Calculated properties

Within r2SCAN, a Hg_Cd^{×} center (next to 1 Se and 3 Te) in ordered Cd0.5Hg0.5Se0.75Te0.25 in P3m1 (32-atom supercell, elemental reference states) is found to have a defect formation enthalpy ΔH_f of 0.82 eV.
A neutral Rh-on-Cu antisite (site 3 of 3) in Rh3Cu5 in R-3m (32-atom cell, Cu-rich) was studied in HSE06 (remark: doubtful: it includes the strain energy of another functional's geometry), where its defect formation enthalpy ΔH_f equals 0.36 eV.
Within r2SCAN, a neutral Sb vacancy (site 1 of 5) in In2Al4PSb5 in P1 (24-atom cell, from the pure elements) is found to have a defect formation enthalpy ΔH_f of 3.38 eV.
Within r2SCAN+D3(BJ), a Pt_Sc^{×} center in Sc2Pt3CuSi4 in P-4m2 (40-atom supercell, elemental reference states) (remark: doubtful: it includes the strain energy of another functional's geometry) is found to have a defect formation enthalpy ΔH_f of 2.77 eV.
Within SG4, a Va_Zn^{×} center (site 3 of 3) in La2CuZn4Al3 in P-4m2 (30-atom supercell, elemental reference states) (remark: doubtful: it includes the strain energy of another functional's geometry) is found to have a defect formation enthalpy ΔH_f of 1.37 eV.
A neutral La vacancy in La2Mn3ZnGe4 in P-4m2 (30-atom cell, from the pure elements) was studied in r2SCAN (remark: doubtful), where its defect formation enthalpy ΔH_f equals 3.85 eV.
Within PET-MAD-S 1.6 (machine-learned potential), a Va_Y^{×} center (next to 16 Ga) in Y2PdGa7 in P4mm (30-atom supercell, elemental reference states) is found to have a defect formation enthalpy ΔH_f of 2.65 eV.
Within r2SCAN+D3(BJ)-ATM, a neutral Mg-on-Zn antisite in MgZn2Te3 in I-4m2 (30-atom cell, from the pure elements) is found to have a defect formation enthalpy ΔH_f of -0.95 eV.